## initially bare Nb(110), after adsorbing 1.1 Br per nm², 0.92 nm² cell
r2SCAN+rVV10 results
remark: from a provisional projection
ICOHP_avg,before of retained Nb–Nb back bonds for surface Nb that ends up bonded to 1 added Br: -2.13 eV
mean ICOHP of remaining niobium–niobium back bonds after the modification at surface Nb attached to 1 added Br: -2.01 eV